{"compound": "CaCd4Se4Te", "space_group": "Cm", "method": "GGA-PBEsol", "calculated band gap [eV]": 0.00}
{"compound": "antiperovskite Mg3NAs", "system": "under 10 GPa pressure", "method": "PBEsol0", "calculated band gap [eV]": 2.99}